{"compound": "ordered TlAuSe1.5S0.5", "space_group": "Amm2, No. 38", "method": "optB88-vdW", "calculated band gap [eV]": 0.00}
{"compound": "Fe2CuAl3", "space_group": "P4/mmm", "system": "-0.75% uniaxial strain along [110]", "method": "LDA", "calculated band gap [eV]": 0.00}
{"compound": "AlCd2NO2", "space_group": "Cmc21, No. 36", "method": "DD-r²SCANH", "calculated band gap [eV]": 2.54}
{"compound": "MoNb3", "space_group": "Immm, No. 71", "method": "r2SCAN", "calculated band gap [eV]": 0.00}